DFT results

r2SCAN + T-matrix and Boltzmann transport run on 4H-SiC (P63mc), Zn on C's site, 4H polytype, hexagonal (h) C site, charge +1, 3 unpaired electrons, no free-carrier scattering, 1e20 defects/cm³, averaged over directions (remark: this method missed its lab check on dopants that give free carriers; the defect's scattering is probably a little low; leaves out scattering by the defect's spin or reorientation) finished: lattice contribution to the thermal conductivity at 200 K = 273 W/(m K), lattice contribution to the thermal conductivity at 400 K = 127 W/(m K), lattice contribution to the thermal conductivity at 600 K = 88.1 W/(m K)